Simulation summary

Q: What does PBEsol+DMFT give for ZnV₂O₄ [I4₁/amd, tetragonal]?
A: The largest lasting magnetic moment of any d shell in the paramagnetic regime is 1.880 Bohr magnetons and the largest instantaneous d-electron local moment is 2.130 Bohr magnetons.

Task: estimate the r2SCAN+SOC result for an Al_Ti center in A15 Ti₃Ir [Pm3̄n, cubic] (on 1 of 24 sublattice sites).
Answer: electronic DOS in a window of about ±0.4 eV centered on the Fermi energy 1.165 states/eV per atom

Task: estimate the r²SCAN result for a neutral V_Al center (4-fold site) in SrMgAl₃ [I4̄m2, tetragonal] (supercell size: 45 atoms).
Answer: electronic DOS in a window of about ±0.4 eV centered on the Fermi energy 0.323 states/eV per atom

Task: estimate the r²SCAN result for a (001) film of Ti₅WRu₆ (approximately 13 Å thick, {110} in cubic notation).
Answer: electronic DOS in a window of about ±0.2 eV centered on the Fermi energy 0.581 states/eV per atom

Task: estimate the r²SCAN result for MgGa₁₁Al₂N₄P₁₀ [P1, triclinic].
Answer: a 6.331 Å, lattice parameter b 7.246 Å and unit cell dimension c 11.76 Å

Q: What does r²SCAN give for YScFe₂CGe₂ [Cm, monoclinic]?
A: The a is 10.45 Å, the lattice parameter b is 3.886 Å and the unit cell dimension c is 6.646 Å.

Q: What does SG4 give for a P_As center (5-fold site) in LaAs₅ [P2₁/m, monoclinic] (on 1 of 30 sublattice sites) (remark: doubtful: it includes the strain energy of another functional's geometry)?
A: The substitution energy is 0.06 eV.

Q: What does PBEsol give for Mg₂ScPd (1 1 0) [F4̄3m, cubic] (9.4-Å-thick slab)?
A: The E_surf is 1.00 J m-2.